FePtSi2 (P21, No. 4); DFT-PBE; volume: 12.8 Å3/atom
BaIn2Al2 (Imm2, No. 44); DFT-PBEsol; volume: 25.9 Å3/atom
Li3PSe4 (I-42m); DFT-PBE; volume: 23.6 Å3/atom
CuAlSSe (Cc, No. 9); PET-OMAD-S+D3(BJ) (machine-learned potential); volume: 19.0 Å3/atom